Calculated properties

Within DFT-r2SCAN, RuCo2Ni2Al5 (P4mm) is found to have a magnetic moment per atom of 0.08 μ_B/atom.
a TiNi2(10-10) slab (P63/mmc) (slab thickness = 12.2 Å) was studied in DFT-HSE06 (remark: doubtful: it includes the strain energy of another functional's geometry), where its surface energy per unit area equals 2.27 J m⁻².
Within DFT-r2SCAN, the (10-10) surface of WCo (P63/mmc) (4.1 Å film) is found to have a work function Φ of 4.56 eV.
Within DFT-PBEsol, the (11-20) surface of InTeS2 (R-3m) (5.7 Å film) is found to have a surface energy per unit area of 0.37 J m⁻².
a CrRh2Co(100) slab (I4/mmm) (slab thickness = 3.7 Å) was studied in PET-OMat-S (machine-learned potential), where its surface energy per unit area equals 2.59 J m⁻².
Br at the Se position (site 1 of 4) in 6R-tantalum diselenide (R3m) (sublattice concentration 1/16) was studied in r2SCAN+D3(BJ), where its substitution energy equals -0.16 eV.
Within HSE12, a (100)-oriented film of CaPd2InGa (slab thickness of about 9 Å, indexed in the ordered cell, Ga atoms nearest the surface replaced with Al) is found to have a near-Fermi-level density of states (DOS, window half-width ≈ 0.2 eV) of 0.383 states/eV per atom.
Within DFT-r2SCAN, a TiRhP(10-10) slab (P-62m) (slab thickness = 16.2 Å) is found to have a work function Φ of 3.73 eV.
Se at the Cl position (site 2 of 3) in YBiCl6 (C2) (sublattice concentration 1/24) was studied in rVV10, where its total spin moment per cell equals 1 μB and its largest single-site spin moment (m_max) equals 0.659 μB.
Within DFT-r2SCAN, a neutral vacancy on the Zn sublattice in ScPtZn (Cmcm) (36-atom supercell) is found to have a near-Fermi-level density of states (DOS, window half-width ≈ 0.4 eV) of 0.476 states/eV per atom.
A (110)-oriented film of Ta4WMo (thickness ≈ 9 Å) was studied in DFT-r2SCAN, where its work function Φ equals 4.80 eV.
Within WC, the neutral O interstitial in Sc2S3 (scandium(III) sulfide) (C2/c) (Sc-rich limit, 30-atom supercell) (remark: doubtful: it includes the strain energy of another functional's geometry) is found to have a ΔEf of -1.31 eV.
Within DFT-r2SCAN, a neutral vacancy on the C sublattice (next to 4 Hf and 2 V) in VHf4TaC6 (P1) (36-atom supercell) is found to have a near-Fermi-level density of states (DOS, window half-width ≈ 0.4 eV) of 0.259 states/eV per atom.
Within DFT-r2SCAN, a neutral vacancy on the Mg sublattice in MgY2GeO6 (R-3) (40-atom supercell) is found to have a total spin moment per cell of 2 μB and a largest single-site spin moment (m_max) of 0.185 μB.
Within PBEsol+DMFT, a TiGa2(001) slab (I41/amd) (slab thickness = 6.0 Å) is found to have a largest paramagnetic-state d-shell local moment at long times of 0.170 μB, a maximum short-time (τ = 0) d-shell moment of 1.657 μB and a quasiparticle mass enhancement 1/Z of 1.195.
F at the C position in Ti3TaC2 (P63/mmc) (sublattice concentration 1/16) was studied in vdW-DF3-opt1, where its near-Fermi-level density of states (DOS, window half-width ≈ 0.4 eV) equals 0.635 states/eV per atom.